DFT results

MACE-MPA-0 (machine-learned potential) run on Mn5PtCo6 (space group Cmmm) finished: ΔHf = -0.03 eV/atom
r2SCAN run on AgAuZnGeTe4 (space group I-4) finished: ΔHf = -0.17 eV/atom
r2SCAN run on Ag2BiSbSe4 (space group Cmme) finished: ΔHf = -0.23 eV/atom
r2SCAN run on CoNiAg2Al6 (space group Amm2) finished: ΔHf = -0.14 eV/atom
PBEsol run on aluminum phosphide (space group P63/mmc) finished: ΔHf = -0.32 eV/atom [experiment: AlP (F-43m): formation enthalpy = -166.5 kJ/mol (single crystal, 298 K)]
PET-MAD-S 1.6 (machine-learned potential) run on Cu2HgSnSe4 (space group I-4) finished: ΔHf = -0.33 eV/atom
r2SCAN run on CuAg7 (space group I4/mmm) (remark: doubtful: it includes the strain energy of another functional's geometry) finished: ΔHf = 0.06 eV/atom
r2SCAN run on Sc3Ir2Hg3 (space group P-62m) finished: ΔHf = -0.67 eV/atom
PET-MAD-S 1.6 (machine-learned potential) run on Zn6STeSe4 (space group C2/m) finished: ΔHf = -0.50 eV/atom
PBEsol run on Ag4InSn2Sb (space group I4/mmm) finished: ΔHf = 0.15 eV/atom
RPA@r2SCAN run on TiSHBr (space group R3m) finished: ΔHf = -1.07 eV/atom
PBEsol run on Bi2O5 (space group C2/c) finished: ΔHf = -0.66 eV/atom
BEEF-vdW run on VRhAuZn (space group I-4m2) finished: ΔHf = -0.16 eV/atom
LDA run on WReS2Se2 (space group P-6m2) finished: ΔHf = -0.53 eV/atom
r2SCAN run on CaH2F4 (space group Fddd) finished: ΔHf = -2.81 eV/atom
SevenNet-l3i5 (machine-learned potential) run on TaVSSe3 (space group P3m1) (remark: doubtful: it includes the strain energy of another functional's geometry) finished: ΔHf = -0.78 eV/atom
MACE-MPA-0 (machine-learned potential) run on Au3Cu (space group Pmmn) finished: ΔHf = -0.01 eV/atom [experiment: Au3Cu (phase not stated): formation enthalpy = -16.1 kJ/mol (298 K)]
PBEsol run on BaLa2O4 (space group Cmcm) finished: ΔHf = -3.24 eV/atom
r2SCAN run on Cu2ScIn5P4S4 (space group I-42m) finished: ΔHf = -0.58 eV/atom
HSE06+D3(BJ) run on C16H22Br6F2As2Sn (space group P-1) finished: ΔHf = -0.28 eV/atom
LDA run on TlCu3Se2 (space group C2/m) (remark: doubtful: it includes the strain energy of another functional's geometry) finished: ΔHf = -0.14 eV/atom
HSE06 run on ordered SnS0.5Te0.5 (space group R-3m) (remark: doubtful: it includes the strain energy of another functional's geometry) finished: ΔHf = -0.28 eV/atom
PBEsol run on Y2InC (space group P63/mmc) finished: ΔHf = -0.44 eV/atom
SevenNet-0+D3(BJ) (machine-learned potential) run on cadmium hexafluorozirconate (space group Cmme) finished: ΔHf = -3.06 eV/atom
RPA@r2SCAN run on fluorite-type tin dioxide finished: ΔHf = -1.65 eV/atom [experiment: SnO2 (tetragonal, P42/mnm): formation enthalpy = -580.7 kJ/mol (298 K)]
LDA run on Cu10AlPt (space group P-62m) finished: ΔHf = -0.10 eV/atom
WC run on zinc-blende tantalum carbide finished: ΔHf = -0.08 eV/atom [experiment: TaC (Fm-3m): formation enthalpy = -143.6 kJ/mol (298 K)]
PBEsol run on CoRuAs (space group F-43m) finished: ΔHf = -0.01 eV/atom
PET-MAD-S 1.6 (machine-learned potential) run on PbCdSe2 (space group I-42d) finished: ΔHf = -0.57 eV/atom
r2SCAN-L run on MoRu3Si2 (space group P4/mmm) finished: ΔHf = -0.37 eV/atom
PET-OMat-S (machine-learned potential) run on Ir7Mn2 (space group P-31m) (remark: not the ground state) finished: ΔHf = -0.10 eV/atom
LDA run on CaPb2Te3 (space group I4/mmm) finished: ΔHf = -0.84 eV/atom